Calculated properties

| Compound | Space group | Method | Computed band gap Eg [eV] |
|---|---|---|---|
| YZrAs | I4/mmm | r²SCAN | 0.00 |